Simulation summary

Compound	Space group	Functional	Result
CsK2As	Fm-3m	r2SCAN+rVV10	volume 34.2 Å^3/atom
MgB₂C₂	#58	hybrid DFT (HSE06)	computed direct band gap 2.62 eV
WIr intermetallic	#62	DFT (r2SCAN)	bulk elastic modulus 357 GPa
Al₅N₄ (aluminum nitride)	#8	DFT (r2SCAN)	formation energy from the elements -1.41 eV per atom